Computed values

Within r2SCAN, NdAg3As (P2_1/m) (spin polarization neglected) is found to have a crystallographic density D_x of 8.54 g/cm^3 and a D(E_F) of 0.299 per eV per atom.
Within HSE06, GeSi (P2_1) is found to have a calculated minimum direct band gap of 1.12 eV, a calculated band-gap energy (incl. SOC) of 0.94 eV, a crystallographic density D_x of 3.91 g/cm^3 and an energy above the convex hull of competing phases of 12 meV atom⁻¹. Experiment gives Si0.5Ge0.5 (alloy, amorphous) an optical gap of 1.45 eV (film, hydrogenated a-Si,Ge:H, about 50 at.% Ge, glow discharge, Tauc plot).
WMoF6 (R-3) (temperature: 300) was studied in Boltzmann equation in r2SCAN+U+rVV10 (remark: without scattering by spins), where its directionally averaged lattice thermal conductivity κ_lat at 300 K from r2SCAN+U with van der Waals corrections equals 6.3 W/m-K, its κ_lat along the lowest-conductivity axis (T = 300 K, BTE, r²SCAN+U) equals 5.28 W/m-K and its ratio of maximum to minimum directional lattice thermal conductivity at 300 K from the Boltzmann transport equation with r2SCAN+U equals 1.61.
Sr2Ta2O7 (strontium pyrotantalate) (Fd-3m) was studied in PBE0, where its E_f equals -3.12 eV per atom.
ZnAlAsSe (P-3m1) was studied in HSE06, where its calculated band gap equals 0.20 eV.
Li2CuIn2AlTe6 (I-42d) was studied in r2SCAN, where its shear modulus equals 16 GPa and its E equals 41 GPa.
Sb3AsS6 (Pmc2_1) was studied in r2SCAN+rVV10, where its crystallographic density D_x equals 4.38 g/cm^3, its energy above the convex hull of competing phases equals 20 meV atom⁻¹ and its cohesive energy (E_coh) equals 3.25 eV per atom.
BaSnF6 (barium hexafluorostannate) (R-3) was studied in r2SCAN, where its crystallographic density D_x equals 5.26 g/cm^3, its energy above the convex hull of competing phases equals -105 meV atom⁻¹ and its cohesive energy (E_coh) equals 4.69 eV per atom.
Within r2SCAN, Sr5Hf2Ta11Fe8Ru4Sb13S5 (P-4m2) is found to have a total magnetic moment per atom of 0.00 μB/atom.
Within r2SCAN with the coupling to phonons, Sc3Rh4Al (R-3m) is found to have a r2SCAN electronic specific heat coefficient γ, including any spin-orbit correction of 3.24 mJ/(mol K²).
Within r2SCANh, Zn4Te3S (Pmc2_1) is found to have a total magnetic moment per atom of 0.00 μB/atom.
Within r2SCAN, the (30-31) face of LuMn3B2 (P6/mmm) is found to have an electron work function of 3.81 eV.
Within r2SCAN+D3, SbBrCl2 (Pnma) is found to have a strongest IR peak position of 283 1/cm, an integrated intensity of the strongest infrared band of 237 km/mol per formula unit, a total integrated infrared absorption intensity per unit volume of 4.93 km/mol per Å³, a strongest IR peak intensity normalized to the sum of all IR intensities of 39 % and a highest zone-centre vibrational wavenumber excluding the longitudinal-optical (LO) shift of 343 1/cm.
La5Ir3 (P4/ncc) was studied in r2SCAN, where its crystallographic density D_x equals 9.72 g/cm^3, its energy above the convex hull of competing phases equals -11 meV atom⁻¹, its cohesive energy (E_coh) equals 5.86 eV per atom and its D(E_F) equals 0.82 per eV per atom.
The (100) surface of LuYCo4 (F-43m) was studied in r2SCAN, where its surface energy per unit area equals 1.68 J m-2.
CuRuSe4 (P2_1/c) was studied in r2SCAN, where its compression modulus equals 102 GPa.
Within r2SCAN, LaCoGe (P4/nmm) is found to have a compression modulus of 62 GPa.
Within r2SCAN, LiBe2BO4 (I-42m) is found to have a compression modulus of 206 GPa.
Within strained cells' levels (r2SCAN, without spin-orbit coupling), BiSiSe3 (R-3) (temperature: 600, bands: hse06, carriers: electrons, doping: 19) is found to have an electron DP constant of 4.6 eV.
Within r2SCAN, the (101) face of Cs4BiSb3 (P-1) is found to have a surface energy per unit area of 0.14 J m-2.
Within r2SCAN, CuAl2-type iron distannide is found to have a compression modulus of 81 GPa.
Within r2SCAN+rVV10, SeO2 (P42/mbc) is found to have a crystallographic density D_x of 4.24 g/cm^3, an energy above the convex hull of competing phases of -198 meV atom⁻¹ and a cohesive energy (E_coh) of 3.55 eV per atom. As measured, it has a density of 4.161 g/cm³ (selenolite, tetragonal, 299 K, X-ray diffraction).
Within r2SCAN, from the optical spectrum, Ba7O6 (I4/mmm) is found to have a free-carrier plasma frequency ω_p of 2.13 eV.
Within r2SCAN+rVV10, Hg(NH2)Cl (Pmma) is found to have a calculated band gap of 2.94 eV.
VW2B3 (Cmcm) was studied in r2SCAN+D4, where its E_f equals -0.63 eV per atom.
Within Boltzmann transport at a constant relaxation time (r2SCAN's bands fitted to HSE06's, with spin-orbit coupling), Al2Si7As2 (R3m) is found to have a Seebeck coefficient at 300 K and an electron concentration of 10²⁰ cm⁻³ in the constant relaxation time approximation of -114 μV/K, a p-type conductivity mass at 300 K and a doping level of 10²⁰ cm⁻³ of 1.63 m0, a p-type Seebeck coefficient S (CRTA, p = 10²⁰ cm⁻³, T = 300 K) of 132 μV/K, a peak σS² along the most favorable axis relative to σS² along the least favorable axis at equal n-type doping (300 K) of 36.0, a ratio of the maximum p-type power factor along the best axis to the worst-axis power factor at the same carrier concentration and 300 K of 19.6 and a complexity factor (n-type, 10²⁰ carriers/cm³, 300 K) of 3.9.
Within r2SCAN+rVV10 with independent particles and HSE06's gap, Ba5Sn6O15 (P-3m1) is found to have a polarization-dependent absorption edge shift of 0.34 eV, a high-frequency dielectric constant ε_∞ in the independent-particle approximation of 4.25, a photovoltaic efficiency limit for an absorber thickness of 500 nm of 9.1 % and an abs. coeff. (589 nm) of 0.00 per μm.
Within r2SCAN, Na4Bi3 (Immm) is found to have a transparency bandwidth above the lowest plasmon energy of 0.01 eV, a spectral bandwidth of optical hyperbolicity of 2.37 eV, a chroma in the L*a*b* color space of 5, a perceptual lightness L* of 81, a redness (a*) of 1 and a b* value of -5.
Within r2SCAN, Ra6IrAu (R3) is found to have a compression modulus of 10 GPa.
ZnGa2SiSb4 (Pmn2_1) was studied in HSE06+D3, where its calculated band gap equals 0.94 eV.
β-NaFeO2-type zinc germanium dinitride was studied in r2SCAN, where its calculated band gap equals 2.24 eV. In the lab, it shows a band gap of 3.3 eV (orthorhombic, direct).
Within the Bethe-Salpeter equation for an X-ray absorption spectrum (on r2SCAN's bands), CuSi4O8N2Cl (P2_1/m) (element: N) is found to have a BSE-calculated cross-section σ at the first peak of the nitrogen K-edge NEXAFS spectrum of 7.96 Mb.